Simulation summary

Se8Sn3Te, P_Se (next to 3 Sn) in a sheet, site fraction 1/24 by DFT (LDA) => work function 5.78 eV
As4BeGe2Zn (space group I-42m) by PET-MAD-S 1.6 (machine-learned potential) => bulk modulus B_0 67 GPa
BaSrHfS4 (space group Cmmm) by DFT (r2SCAN) => calculated bandgap 1.05 eV
GeMoSi3W (space group P4/mmm), Nb_W (next to 2 Ge and 8 Si), site fraction 1/8 by DFT-PBEsol => N(E) within ~0.4 eV of E_F 0.187 states/eV per atom
HfTaAl4 (space group F-43m), neutral Al-on-Ta antisite, 24-atom cell by DFT (r2SCAN) => average outward relaxation of the first-neighbor shell around the defect 0.018 Å, maximum atomic displacement in the host lattice 0.022 Å
Ag2Se2SnTe (space group Cmc21), (010) face, film 3.8 angstroms in thickness by DFT (r2SCAN) => specific surface energy 0.24 J/m^2
Ba2SnSiS6 (space group C2) by WC (remark: doubtful: it includes the strain energy of another functional's geometry) => enthalpy of mixing ΔH_mix from the C2/m end members BaSiS3 and BaSnS3 19.04 meV per atom
AlCaSi (space group I41md), Ge_Si, site fraction 1/10 by hybrid DFT (HSE06) => N(E) within ~0.4 eV of E_F 0.284 states/eV per atom
C8Ge4Si3Sn (space group Fmm2) by PET-OMat-S (machine-learned potential) => isotropic shear modulus μ (Hill approximation) 144.2 GPa, Young's modulus E in the Hill approximation 337.8 GPa, largest normal-mode wavenumber at the simulation cell's Brillouin-zone center 799.5 cm^-1, enthalpy of mixing ΔH_mix from the P-4m2 end members SiGeC2 and SnGeC2 14.01 meV per atom, VRH Poisson's ratio 0.171, calculated Vickers hardness (empirical relation) 21.77 GPa
AgPtZr4 (space group P4/mmm), Ag_Zr× (14-fold site), 24 atoms/cell by DFT (r2SCAN) => N(E) within ~0.4 eV of E_F 0.719 states/eV per atom
AsLa5P4, film, in (001) orientation,, film thickness ~11 Å, {110}-oriented with respect to the parent cubic axes, Sc in place of the outermost La by DFT-PBEsol => calculated bandgap 0.00 eV
MoN3Ta2 (space group P-62m) by PET-OMAD-S (machine-learned potential) (remark: without LO-TO splitting) => ω_max(Γ) 712 cm^-1